compound  case  theory  remark  lower bound on log10 of the ratio of the uptake rate on H-terminated Si to that on SiO₂ at 150 °C  lower bound on log10 of the ratio of the uptake rate on H-terminated Si to that on SiO₂ at 250 °C  lower bound on log10 of the ratio of the uptake rate on H-terminated Si to that on SiO₂ at 350 °C  upper limit of the log10 uptake rate ratio, H-terminated Si vs. SiO₂, at 150 °C  upper limit of the log10 uptake rate ratio, H-terminated Si vs. SiO₂, at 250 °C  upper limit of the log10 uptake rate ratio, H-terminated Si vs. SiO₂, at 350 °C
Si(100)-(2×1):H with one H per dimer atom versus amorphous SiO₂ with 4.1 OH nm⁻²  initial uptake of RuO4 with no inhibitor, 10 Pa precursor partial pressure  transition-state theory on optB88-vdW//r²SCAN+rVV10 (no better than guessing on published processes)  r2SCAN+rVV10 missed its lab check on sticking probabilities; first steps on ideal surfaces, not a film's selectivity; one patch of a glass that a learned potential made; the limits are for a further step that takes 1 s or no time; the slab has a lower form; this approach missed its lab check on selectivity; uptake on H-terminated Si may be too high  10.1  9.0  8.2  22.2  21.1  20.3